{"compound": "zinc-blende GaP", "space_group": "F-43m", "method": "r²SCAN", "Poisson's ratio (Hill average)": 0.243, "Vickers hardness (empirical estimate) [GPa]": 8.457, "longitudinal speed of sound in a polycrystal [km/s]": 6.371, "transverse speed of sound in a polycrystal [km/s]": 3.711, "elastic Debye temperature [K]": 447.4, "experimental value": "Poisson's ratio = 0.307 (zincblende), Knoop hardness = 964 kgf/mm² (zincblende), longitudinal speed of sound = 6.32 km/s (298 K), transverse speed of sound = 3.75 km/s, Debye temperature = 435 K"}